crystal, symmetry, method, principal EFG component V_zz at the Mn site [×10²¹ V/m²], EFG asymmetry parameter η at the Mn site, magnitude of C_Q(Mn) [MHz], highest ν_NQR(Mn) [MHz]
MnNi2, "C2/m, No. 12", DFT (r2SCAN), 0.50, 0.10, 3.99, 1.20